DFT results

According to HSE06, oxygen vacancy near the a-Y2O3/a-SiO2 interface (4.3 Å deep in the a-Y2O3 layer measured from interface 1, bonded to 3 Y) (remark: one site in one model; a lower structure may be missing; this method missed its lab check) has an Et − Ev (+2/+1), a-Y2O3 of 3.73 eV, a depth of the (+2/+1) defect level below the conduction band edge of amorphous Y2O3 of 1.42 eV, an Et − Ev (+2/+1), a-SiO2 of 5.31 eV and a depth of the (+2/+1) defect level below the conduction band edge of amorphous SiO2 of 2.16 eV.